Calculated properties

| crystal | symmetry | theory | average distance from Au to its 4 nearest neighbors [Å] |
|---|---|---|---|
| KAuO2 | P21/c | GGA-PBEsol | 2.013 |